First-principles data

An O atom (bonded to 2 In and 1 Ga at 1.82 to 2.09 Å) in amorphous InGaZnO4 of low density (5.24 g/cm³) (defect-free, quenched sample 8) was studied in DFT-r2SCAN (remark: such values missed their lab check; a learned potential made the glass), where its C_Q (e²qQ/h) of ¹⁷O equals 5.74 MHz and its EFG tensor asymmetry equals 0.15.
An O atom (bonded to 1 In, 1 Ga and 1 Zn; 3.99 Å from the defect) at an O vacancy holding one H (charge +1; as H on metal; the missing O was bonded to 3 In and 1 Zn; nearest metals In at 1.9 Å, Zn at 2.0 Å, In at 2.5 Å, In at 3.1 Å and Zn at 3.5 Å) in amorphous In-Ga-Zn oxide (In:Ga:Zn = 4:2:3) was studied in DFT-r2SCAN (remark: such values missed their lab check; a learned potential made the glass), where its C_Q (e²qQ/h) of ¹⁷O equals 4.21 MHz and its EFG tensor asymmetry equals 0.46.